When the reaction SiH3Cl(g) → SiH2Cl* + H* (dissociative adsorption) at the two atoms of one dimer (bare Si and bare Si) on (001)-oriented Si with an otherwise Cl-saturated 2×1 surface reconstruction (slab area 2.36 nm² per cell) is calculated with r²SCAN+rVV10 (remark: not checked against measurements), the adsorption energy E_ads of the reactant (negative = exothermic) is -0.66 eV and the reaction energy ΔE_r with respect to the isolated reactants is -2.47 eV.
We ran HSE06-D3(BJ)//r²SCAN+rVV10 on the reaction Ga-O-H* + HfCl4 → Ga-O-HfCl3* + HCl (next cycle's ligand exchange; following O-H* + GaMe3 → O-GaMe2* + CH4 and then O-GaMe2* + H2O → O-GaMe(OH)* + CH4 and then O-GaMe(OH)* + H2O → O-Ga(OH)2* + CH4; the grafted Ga is bonded to one O and one OH of the surface) on α-cristobalite SiO2(101) with 4.9 single silanols per nm² (1.63 nm² cell) (remark: not checked against measurements) and found that its E_ads before reaction (negative = bound) is -1.82 eV, its ΔE_rxn from the separated reactants to the separated products is -0.46 eV, its energy of the separated products relative to the separated reactants, at the best site found is -0.55 eV, its reaction energy to the adsorbed product state, referenced to the separated reactants, before desorption is -0.76 eV and its desorption energy of the volatile product is 0.30 eV.